Computed values

Ba₁₁Os₄O₂₄ [I4₁/a] / r²SCAN / C16 1.7 GPa
CuS₂F [C222₁] / r2SCAN+rVV10 / C44 26.1 GPa / C55 46.7 GPa / C66 21.6 GPa
C₆H₆Au₂N₄Sn [C2/c] / r2SCAN+rVV10 / C11 50.7 GPa / C12 13.0 GPa / C13 35.7 GPa / C22 15.3 GPa / C23 7.3 GPa / C33 51.5 GPa
α-V2O5 [Pmmn] / r2SCAN+rVV10 / C11 270 GPa / C12 131 GPa / C13 41.6 GPa / C22 221 GPa / C23 56.7 GPa / C33 48.5 GPa
RuB [Immm] / r²SCAN / C11 452 GPa / C12 178 GPa / C13 143 GPa / C22 634 GPa / C23 194 GPa / C33 690 GPa
YZn₂ [Imma] / r²SCAN / C11 157 GPa / C12 33.1 GPa / C13 48.7 GPa / C22 124 GPa / C23 47.9 GPa / C33 116 GPa
YScZnIn [F4̄3m] / r²SCAN / C11 94.2 GPa / C12 58.2 GPa / C44 60.1 GPa
Sr2Rh2Sb [C2/c] / r²SCAN / C44 28.6 GPa / C55 37.1 GPa / C66 33.5 GPa / C15 -9.6 GPa / C25 3.5 GPa / C35 -11.3 GPa